DFT results

[DFT (PBE)] C15 HfZn2 in Fd-3m: bulk elastic modulus = 111 GPa
[PET-OMAD-S (machine-learned potential)] PbCdSSe in R3m: bulk elastic modulus = 63 GPa
[PET-MAD-S 1.6+D3(BJ) (machine-learned potential)] Rb2CaZnF6 in P4/mmm: bulk elastic modulus = 65 GPa
[SevenNet-0 (machine-learned potential)] In2AlAs2Sb in P3m1: bulk elastic modulus = 46 GPa
[DFT (PBE)] wurtzite AlSb: bulk elastic modulus = 49 GPa [experimental value: AlSb (F-43m): bulk modulus = 59.3 GPa (single crystal, 300 K)]
[MACE-MPA-0 (machine-learned potential)] Cd2Sn3O8 in C2/m: bulk elastic modulus = 105 GPa
[PET-OMAD-S (machine-learned potential)] Ga2AlAs3 in Cc: bulk elastic modulus = 65 GPa
[PET-OMat-S (machine-learned potential)] HfMoN2 in P-6: bulk elastic modulus = 274 GPa